formula	case	functional	remark	NQCC C_Q for ¹⁷O [MHz]
a-InGaZnO4 (low density, 4.75 g/cc)	O atom (bonded to 1 In, 1 Ga and 1 Zn at 1.83 to 2.12 Å), pristine, quenched model 8	r²SCAN with semicore states	such values missed their lab check; a learned potential made the glass	5.13